{"formula": "Li2SrThCl8 (lithium strontium thorium chloride)", "sg": "#10", "xc": "HSE06", "calculated energy band gap [eV]": 5.53}
{"formula": "Ag2ScSn3Te6 (silver scandium tin telluride)", "sg": "#12", "xc": "r2SCAN+rVV10", "average atomic basin volume of silver from Bader analysis [Å^3]": 20.9, "average atomic basin volume of scandium from Bader analysis [Å^3]": 12.2, "average atomic basin volume of tin from Bader analysis [Å^3]": 24.5, "average atomic basin volume of tellurium from Bader analysis [Å^3]": 35.7}
{"formula": "Ni-Al compound Ni4Al", "sg": "#74", "xc": "r2SCAN", "Ni 3d partial density of states at the Fermi level per eV per Ni atom": 0.65, "Al 3p partial density of states at the Fermi level per eV per Al atom": 0.16}
{"formula": "Mg-Rh-Bi compound Mg3Rh3Bi", "sg": "#166", "xc": "r2SCAN", "DOS(E_F) (with SOC) [per eV per atom]": 0.47}